Calculated properties

With r2SCAN meta-GGA, we obtain for an O atom (bonded to 2 Ga and 1 Zn; 3.12 Å from the defect) at interstitial H (charge +1; as a hydroxyl; nearest metals Ga at 2.4 Å, In at 2.8 Å, Ga at 2.8 Å, Ga at 3.0 Å and In at 3.1 Å) in amorphous InGaZnO_x (In/Ga/Zn molar ratio 1/4/1) (remark: such values missed their lab check; a learned potential made the glass) a NQCC C_Q for ¹⁷O of 4.60 MHz and a quadrupole asymmetry parameter η of 0.68.
Calculations on an O atom (bonded to 4 Ga; 3.87 Å from the defect) at an O vacancy (charge +2; the missing O was bonded to 3 Ga; nearest metals Ga at 1.6 Å, Ga at 2.1 Å, Ga at 2.2 Å, Ga at 3.1 Å and Ga at 3.3 Å) in amorphous-phase Ga2O3 with r2SCAN meta-GGA (remark: such values missed their lab check; a learned potential made the glass; includes a lasting rearrangement of the glass) yield a NQCC C_Q for ¹⁷O of 3.75 MHz and a quadrupole asymmetry parameter η of 0.51.
With HSE06 on r2SCAN geometries, we obtain for an O atom (bonded to 4 In; 3.71 Å from the defect) at an O vacancy holding two H (charge +2; as one H on metal and a hydroxyl; the missing O was bonded to 1 In and 2 Ga; nearest metals Ga at 2.0 Å, Ga at 2.1 Å, In at 2.4 Å, In at 3.0 Å and Ga at 3.7 Å) in amorphous In-Ga-O with In:Ga = 2:1 (remark: such values missed their lab check; a learned potential made the glass) a NQCC C_Q for ¹⁷O of 1.83 MHz.
Calculations on an O atom (bonded to 2 Ga; 3.24 Å from the defect) at interstitial H (charge -1; as a hydroxyl; nearest metals Ga at 2.4 Å, In at 2.6 Å, Ga at 2.7 Å, Ga at 2.8 Å and Ga at 3.1 Å) in amorphous In-Ga oxide (In:Ga = 1:2) with LAK on r2SCAN geometries (remark: such values missed their lab check; a learned potential made the glass; metals trap two of the electrons, and in HSE06 such forms are almost never as stable as charge +1; includes a lasting rearrangement of the glass) yield a NQCC C_Q for ¹⁷O of -5.64 MHz.